Calculated properties

CsKH2I4 (I422) by r2SCAN => a-axis length 8.251 Å, lattice parameter c 9.280 Å, ρ_calc 3.583 g/cm³, nearest-neighbor distance averaged over all atoms 2.400 Å